nitrogen substituting for oxygen in amorphous InGaZnO₄, O site with d(O–Ga) = 1.92 Å and d(O–Zn) = 1.94, 1.99, 2.06 Å in the defect-free cell
functional: DD-PBE0
remark: a learned potential made the glass; not checked against measurements, and a related check on crystals missed; one site in one model
V_O filling energy per ½N₂ (charge 0 vacant, -1 occupied, εF at the CBM, negative if energy is released): -0.85 eV
V_O filling energy per ½N₂ (charge +2 vacant, -1 occupied, εF at the CBM, negative if energy is released): -2.15 eV